| formula | space group | case | theory | remark | result |
|---|---|---|---|---|---|
| a-In–Ga–Zn–O with cation ratio In:Ga:Zn = 3:1:1 | - | O atom (neighbours Zn at 1.91 Å (which has 4 O), Zn at 1.97 Å (3 O), In at 2.04 Å (4 O); 2.39 Å from the defect) at an O vacancy (charge 0; the missing O was bonded to 2 In and 2 Zn; nearest metals Zn at 1.6 Å, Zn at 1.8 Å, In at 1.8 Å, In at 2.5 Å and Zn at 3.7 Å) | r2SCAN | such values missed their lab check; a learned potential made the glass | ¹⁷O C_Q 5.06 MHz; electric-field-gradient (EFG) asymmetry η 0.72 |
| parallel bilayer of GaSe-type AlSe on HfSe2 with its upper layer shifted 1/6 of the cell's long diagonal from AbC CaaC stacking | - | sites lettered from the bottom, anions in capitals, strained to a common lattice, AbC AbbA is at 1/3 | r²SCAN+rVV10 | not checked against measurements | energy relative to AbC AbbA stacking 44.48 meV per unit cell; interlayer separation measured between the facing planes of atoms 3.578 Å; potential step (top vacuum minus bottom vacuum) 101.8 mV |
| beta-Ga2O3 | C2/m | zinc replacing gallium next to zinc replacing gallium, in its lowest form at each charge | r2SCAN | not checked against measurements | relaxation volume ΔV_rel of the 0 charge state 8.4 Å3; dE_f/dε for biaxial strain in the (001) plane, tension positive, q = 0 -206 meV/%; strain coefficient of the formation energy for uniaxial stress along [100], tension positive, charge state q = 0 -118 meV/% |
| CH3O on Ir(111) in the presence of preadsorbed acac (3.1 ligands/nm²) | - | 1.61 nm² cell, acac: acetylacetonate | rev-vdW-DF2 | the layer has a lower arrangement that the search missed; the search may have missed a lower arrangement of the layer | net Bader charge of the adsorbate -0.49 e; adsorbate-induced work function change 0.03 eV; highest adsorbate normal-mode frequency (harmonic approximation) 2857 cm^-1 |
| Mo | Im-3m | Cu-P pair (Cu on Mo's site and P on Mo's site), 108-site supercell | r2SCAN | not checked against measurements; may not be converged with the k-mesh; only an order of magnitude, with no vibrational entropy | log₁₀ Keq for the pairing reaction X + Y ⇌ XY at 100 °C (dilute limit, concentrations normalized per host atom) 2.7; log₁₀ Keq for the pairing reaction X + Y ⇌ XY at 400 °C (dilute limit, concentrations normalized per host atom) 1.9 |
| β-Si3N4(0001) surface with 6.0 NH2 groups and 6.0 NH groups per nm² | - | etch step (*N)2SiF2 + HCl(g) + NH3(g) → (*N)SiClF2 + *NH + NH3(g) (HCl breaking the Si-N back bond, with NH3 as the proton's relay; once the site has reacted with 1 HF; the site also has a dative bond to *NH2), 1.50 nm² cell | HSE06-D3(BJ)//r²SCAN+rVV10 | not checked against measurements; a better way to the gas may need less; other bonds change too | E_des of the gaseous product -0.03 eV |
| α-Al2O3 | - | zirconium replacing aluminum next to germanium replacing aluminum, charge +1, spin 1/2, about C3 symmetry, nucleus: Zr with 6 O at 2.04 to 2.08 Å, part of the defect, 2.74 Å from the atom with the most spin | r²SCAN on HSE06 geometries | this charge is never the stable one; the isotropic part is numerically unsure by about 3 MHz; the isotropic part lacks core polarization; in a test radical the isotropic part was over 25% off the all-electron value | isotropic hyperfine parameter a for zirconium-91 13.0 MHz |
| V_As close to the interface of Al2O3 and As-terminated In0.5Ga0.5As(001) | - | 3.8 Å into the In0.5Ga0.5As from interface 1, the upper As-terminated (001) face of In0.5Ga0.5As against Al2O3, at a site bonded to 2 Ga + 2 In, Fermi level at the VBM of In0.5Ga0.5As, against grey As | HSE06 | one site in one model; includes a wider rearrangement of the stack; not checked against measurements | defect formation energy E_f for q = +1 2.13 eV; defect formation energy E_f for q = 0 2.72 eV |
| wurtzite AlN | P63mc | Hf on Al's site next to Ti on Al's site, charge +1, spin 1/2, about Cs symmetry, nucleus: Ti with 4 N at 1.94 to 2.08 Å, part of the defect and with the most spin | DD-PBE0 on HSE06 geometries | transition-metal guests' couplings missed their lab check; much of the isotropic part may be the PAW potential's error; the orbital term is left out, and may be large | ⁴⁷Ti isotropic hyperfine coupling constant 35.8 MHz |
| bare RuO2(110) | - | ordered monolayer of the alcohol C12H26O (R-OH → RO* + H*, R = dodecyl, H* on a surface anion), 5.1 molecules per nm², 2 per cell | rev-vdW-DF2 | r2SCAN+rVV10's magnetism here may be an artefact; protons moved, so the layer isn't quite the equation's product; without spin, though the layer may be magnetic | total number of gauche linkages in the tails 0 per cell; mean molecule–substrate bond count 1 per molecule; average adsorbate–substrate bond length d(O–Ru) 2.12 Å |
| m-ZrO2 | - | yttrium replacing zirconium next to nitrogen replacing oxygen, charge +1, spin 1/2, on the O site with 3 Zr at a mean 2.09 Å, about C1 symmetry, nucleus: Zr with 7 O at 2.07 to 2.32 Å, 3.19 Å from the atom with the most spin | DD-PBE0 on HSE06 geometries | the isotropic part lacks core polarization | b(⁹¹Zr) (axial hf coupling, A∥ = a + 2b) -1.92 MHz |
| scission of the Si-N bond of Si(OH)3-NH2 (a Si3N4 model cluster) by HF2⁻ in aqueous solution | - | 1 further explicit water, etchant at 1 mol/L, associative path | LC-ωPBE-D3(BJ)/SMD//B3LYP-D4 | this method missed its lab check; with so few waters the separated reactants lie too high, so the etchant seems too reactive | Gibbs free energy of the reactant complex relative to the separated reactants at 25 °C 13.9 kJ mol⁻¹; first transition-state free energy with respect to infinitely separated reactants (silicon–fluorine bond formation and hydrogen transfer, 25 °C) 56.6 kJ mol⁻¹; relative free energy ΔG of the adduct IM1 at 25 °C (separated reactants taken as zero) 30.9 kJ mol⁻¹; G(TS2, 2 H transfers) − G(separated reactants) at 25 °C 45.5 kJ mol⁻¹; G_rel of intermediate 2 (adduct, 25 °C, reference: reactants at infinite separation) -13.6 kJ mol⁻¹; ΔG(TS3, Si–N cleavage) vs. separated reactants at 25 °C 3.3 kJ mol⁻¹ |